optB88-vdW on rev-vdW-DF2 geometries predicts that an ordered monolayer of the thiol C6HF5S (R-SH → RS* + ½ H2, R = pentafluorophenyl) on bare Ru(0001) (3.97 molecules per nm², 2 per cell) (remark: not checked against measurements; noisy by about 0.05 eV) has a work function of the uncoated surface of 5.32 eV.
r2SCAN molecular dynamics gives the recoil ejection of Mg from the surface of fluorinated MgO(111), with 13.1 bridging F per nm² (kick along the outward normal to the Mg atom, which has 3 Mg-O and 3 Mg-F bonds to the surface and lies 0.96 Å below the highest atom, 0.91 nm² cell at 0 K, one trajectory after a recoil of 16.58 eV) a gain in potential energy (at 4.75 fs) of 1.12 eV, a gain in potential energy (at 9.74 fs) of 2.25 eV, a gain in potential energy (at 14.03 fs) of 2.40 eV, a gain in potential energy (at 19.34 fs) of 3.42 eV, a gain in potential energy (at 24.07 fs) of 5.11 eV and a gain in potential energy (at 30.46 fs) of 7.65 eV.
RPBE on rescaled r2SCAN geometries predicts that the F-N complex (off-center substitutional F at the Mo site, interstitial N) in Mo in No. 229 (108-site supercell) (remark: not checked against measurements; may include binding to the vacancy beside F; the interaction reaches far, so further shells and periodic images may matter; only an order of magnitude, with no vibrational entropy) has a log10 of the equilibrium pairing constant (the pairs' concentration over the product of the lone atoms', all per host atom, in dilute solution at 100 °C) of 22.8 and a log10 of the equilibrium pairing constant (the pairs' concentration over the product of the lone atoms', all per host atom, in dilute solution at 400 °C) of 12.4.
binary-encounter-Bethe (BEB) theory on G0W0 levels//ωB97X-D3(BJ) predicts that gaseous TaF5(NMe3) (name: pentafluoro(trimethylamine)tantalum) (remark: not checked against measurements) has an electron-impact ionization rate coefficient (Maxwellian electrons, kT = 2 eV) of 9.8e-17 m³/s, an electron-impact ionization rate coefficient (Maxwellian electrons, kT = 3 eV) of 1.4e-15 m³/s, an electron-impact ionization rate coefficient (Maxwellian electrons, kT = 5 eV) of 1.4e-14 m³/s and an electron-impact ionization rate coefficient (Maxwellian electrons, kT = 10 eV) of 9.8e-14 m³/s.
HSE06 on r2SCAN+rVV10 geometries gives zinc blende AlN with Mg on 12.5% of the cation sites and compensating vacancies on 4.17% of the N sites (stress-free, one quasi-random Al42Mg6N46 cell) (remark: not checked against measurements) an energy relative to the wurtzite phase of 83.9 meV per formula unit.
LAK on r2SCAN geometries predicts that an In atom (bonded to 5 O and 1 H; to 6 O without the defect; 2.31 Å from the defect) at an O vacancy holding two H (charge +2; as one H on metal and a hydroxyl; the missing O was bonded to 3 In and 1 Zn; nearest metals Zn at 1.8 Å, In at 2.2 Å, In at 2.3 Å, In at 2.8 Å and In at 3.0 Å) in amorphous In-Zn oxide (In:Zn = 1:1) (remark: such values missed their lab check, which had only other elements; a learned potential made the glass) has a quadrupole coupling C_Q of ¹¹⁵In of 68 MHz.
ωB97X-D3(BJ) predicts that gaseous NbF4(NEtMe)⁺ (doublet, cation of: (ethylmethylamido)tetrafluoroniobium) (remark: the ion is at best metastable) has a highest Hirshfeld spin population on one F atom of 0.03 and a Hirshfeld spin population on the ethylmethylamido ligand of 0.95.
HSE06-D3(BJ)//r2SCAN+rVV10 with a ωB97M-V cluster correction gives the reaction O-H* + SiMe(OMe)3 + H2O → O-SiMe(OMe)2* + MeOH + H2O (first ligand exchange) on (101) face of α-cristobalite (SiO2) bearing 4.9 single silanols (≡Si–OH) per square nanometre (1.63 nm² cell) (remark: r2SCAN+rVV10 missed its lab check on barriers) an activation barrier (from the adsorbed state) of 1.40 eV, a transition-state energy (relative to the separated reactants) of -0.43 eV, a reverse barrier (from the adsorbed products) of 1.36 eV and an overall barrier (largest rise from any state to a later one, desorption included) of 1.40 eV.
r²SCAN predicts that an O atom (bonded to 2 Ga and 1 Zn; 3.15 Å from the defect) at an O vacancy holding one H (charge +1; as H on metal; the missing O was bonded to 3 Ga; nearest metals Ga at 1.8 Å, Ga at 2.0 Å, Ga at 2.5 Å, Ga at 3.4 Å and In at 3.6 Å) in amorphous phase of In-Ga-Zn-O with 1:4:1 cation stoichiometry (remark: not checked against measurements; a learned potential made the glass; without the cell's charged background, about 0.2 eV higher per unit of positive charge; with the core hole its sign may differ) has an initial-state O 1s binding-energy shift (relative to its element's mean in the defect-free film) of -0.33 eV and an initial-state O 1s binding-energy shift (relative to the same atom without the defect) of 0.18 eV.
LAK on r2SCAN geometries predicts that an O atom (bonded to 3 In and 1 Zn; 3.96 Å from the defect) at an O vacancy (charge +2; the missing O was bonded to 3 In and 1 Zn; nearest metals In at 2.3 Å, In at 2.5 Å, In at 2.6 Å, In at 2.8 Å and Zn at 2.9 Å) in amorphous In-Zn-O with In:Zn = 2:1 (remark: such values missed their lab check; a learned potential made the glass; includes a lasting rearrangement of the glass) has a quadrupole coupling C_Q of ¹⁷O of 2.94 MHz.
r²SCAN predicts that an O atom (bonded to 1 Ga and 2 Zn; 2.77 Å from the defect) at interstitial H (charge +1; as a hydroxyl; nearest metals Zn at 2.3 Å, Zn at 2.4 Å, Ga at 2.5 Å, Zn at 2.6 Å and Ga at 2.7 Å) in amorphous In-Ga-Zn oxide (In:Ga:Zn = 1:3:6) (remark: such values missed their lab check; a learned potential made the glass) has a quadrupole coupling C_Q of ¹⁷O of 3.93 MHz and a field-gradient asymmetry η of 0.67.
LAK on r2SCAN geometries predicts that an O atom (bonded to 2 In and 1 Ga; 3.88 Å from the defect) at an O vacancy holding two H (charge +2; as one H on metal and a hydroxyl; the missing O was bonded to 2 In and 2 Ga; nearest metals Ga at 2.0 Å, In at 2.3 Å, Ga at 2.3 Å, In at 3.0 Å and In at 3.3 Å) in amorphous In-Ga-O with In:Ga = 1:1 (remark: such values missed their lab check; a learned potential made the glass) has a quadrupole coupling C_Q of ¹⁷O of 4.38 MHz.
transition-state theory on HSE06-D3(BJ)//r2SCAN+rVV10 gives the etch step (*Si)3CH + HCl(g) → (*Si)3CCl + H2(g) (HCl replacing H) on H-terminated 4H-SiC(000-1) (one H per surface C atom) (0.98 nm² cell) (remark: r2SCAN+rVV10 missed its lab check on barriers; on the hexagonally stacked one of this polytype's two terraces) a log10 of the rate of crossing the barrier in s⁻¹ (from the gas at 1 Torr, per free site, 25 °C) of -54.4, a log10 of the rate of crossing the barrier in s⁻¹ (from the gas at 1 Torr, per free site, 250 °C) of -29.2, a log10 of the rate of crossing the barrier in s⁻¹ (from the gas at 1 Torr, per free site, 600 °C) of -15.5, a log10 of the rate constant of crossing the barrier in s⁻¹ (from the adsorbed state, 25 °C) of -49.0 and a log10 of the rate constant of crossing the barrier in s⁻¹ (from the adsorbed state, 250 °C) of -22.5.
HSE predicts that the Y–vacancy complex (YHf–VO) in ordered Hf0.5Zr0.5O2 in No. 7 (polar orthorhombic phase, Hf and Zr in alternate (001) planes, charge 0, spin 1/2, on the O site with 2 Hf and 1 Zr at a mean 2.11 Å, about C1 symmetry) has a net spin on all the Hf atoms of 0.15 electrons, a net spin on all the O atoms of 0.34 electrons, a net spin on all the Y atoms of 0.19 electrons and a net spin on all the Zr atoms of 0.31 electrons.
r2SCAN+rVV10 predicts that the reaction S-S + HBr → S-Br + H-S of one molecule with one S-S bond in a-GeS2 (at one 2.05 Å bond picked for a low transition state, with the attacked S bonded to 1 S and 1 Ge, and the leaving S to 1 S and 1 Ge at an angle of 101° to the bond, at the transition state) (remark: a learned potential made the glass; other bonds change too; the highest of 2 saddles) has an imaginary wavenumber with the rest of the glass held still of 799 cm-1, a distance from the attacked S to the leaving S of 2.80 Å, a distance from the attacked S to the molecule's Br of 2.29 Å, a distance from the molecule's Br to the transferred H of 3.25 Å and a distance from the leaving S to the transferred H of 1.91 Å.
DD-r2SCAN predicts that B on Ga's site next to Li on Ga's site in wurtzite GaN in P63mc (net spin 1 μB at charge -1 and 0 μB at charge -2) (remark: from an extrapolated curve; such barriers missed their lab check, and real ones can be far lower) has a classical capture barrier from the configuration-coordinate curves (hole capture at charge -2) of 0.44 eV.
r2SCAN+rVV10 gives the reaction B-C + HBr → B-Br + H-C of one molecule with one B-C bond in amorphous SiBCN with 8 at.% H (Si28B24N54C8H10 model) (at one 1.72 Å bond picked for a low transition state, with the attacked B bonded to 1 N and 2 C, and the leaving C to 4 B at angles of 87°, 109° and 119° to the bond, in the product) (remark: the glass is a bond-switching model; the molecule splits at another bond first) a Bader charge of the attacked B of 1.96 e, a Bader charge of the leaving C of -1.99 e, a Bader charge of the molecule's Br of -0.56 e and a Bader charge of the transferred H of 0.02 e.
ωB97M-V/SMD//B3LYP-D4 predicts that the intermediate in the aqueous cleavage of the Si-N bond of Si(NH2)3-NH2 (a cluster model of silicon nitride) by acid hydrolysis with H3O⁺ (no further explicit waters, etchant at 1 mol/L, associative path; at this point: adduct) has a Si-N Wiberg bond order (bond to the leaving group) of 0.44, an intrinsic atomic orbital charge on the central Si of 1.74 e, an intrinsic atomic orbital charge on the leaving N of -0.76 e and a Si-O Wiberg bond order (new bond) of 0.68.
HSE06-D3(BJ) on r2SCAN+rVV10 geometries predicts that one Br atom on free-standing monolayer h-BN with a six-atom hole (one ring) (remark: barely checked against measurements) has a binding energy (at its deepest site, against the free atom, positive if bound) of 3.37 eV, an energy relative to ½ Br2 (at its deepest site) of -2.22 eV and an energy relative to an adatom on the pristine sheet (at its deepest site) of -2.94 eV.
PBEsol ΔSCF on r2SCAN+rVV10 geometries predicts that an N atom (bonded to 2 C and Zr; one of 2 alike) of intact adsorbed Zr(NMe2)4 on bare Ge(100) slab with p(2×2) dimer buckling (coverage 0.78 per nm²) (remark: not checked against measurements) has a core-level N 1s binding-energy shift (relative to N bonded to 2 C and Zr in gaseous Zr(NMe2)4) of 0.09 eV.
DD-PBE0 on HSE06 geometries predicts that the C–Mg complex (CO–MgHf) in m-HfO2 (charge 0, spin 1, on the O site with 3 Hf at a mean 2.08 Å, about C1 symmetry, nucleus: Mg with 6 O at 1.99 to 2.31 Å and 1 C at 2.36 Å, part of the defect, 2.36 Å from the atom with the most spin) (remark: the ground state is unsure; the sign means little, as η is near 1) has a quadrupole coupling eQVzz/h of ²⁵Mg of 4.01 MHz.
r2SCAN on PBEsol geometries gives a random distribution of Ta on the Hf sublattice of HfN in No. 225 (12.0 per 100 lattice sites, or 24% of the Hf sites) a density of states at the Fermi level of 0.29 states/(eV atom).
PBEsol on r2SCAN+rVV10 geometries predicts that an isolated MgO(100) slab of 7 cation planes built from the B1 (Fm-3m) phase (3×3 cell, bare, doped with 1 Sr for Mg per 79 Å² cell, dopants in the outermost cation layer) (remark: the same calculation in r2SCAN+rVV10 missed its lab check) has a segregation energy from the film's middle (negative if favorable) of -2.424 eV per Sr.
LAK on r2SCAN geometries predicts that a Ga atom (with a share of the trapped electrons; neighbours O at 1.87, 1.89 and 1.91 Å; nearest metal Ga at 2.42 Å; 1.74 Å from the defect) at an O vacancy holding one H (charge -1; as H on metal; the missing O was bonded to 3 Ga; nearest metals Ga at 1.5 Å, Ga at 1.7 Å, Ga at 2.1 Å, Zn at 3.6 Å and Ga at 3.6 Å) in amorphous Ga-Zn-O with Ga:Zn = 2:1 (remark: such values missed their lab check; a learned potential made the glass; metals trap two of the electrons) has a quadrupole coupling C_Q of ⁷¹Ga of -19.6 MHz and a field-gradient asymmetry η of 0.39.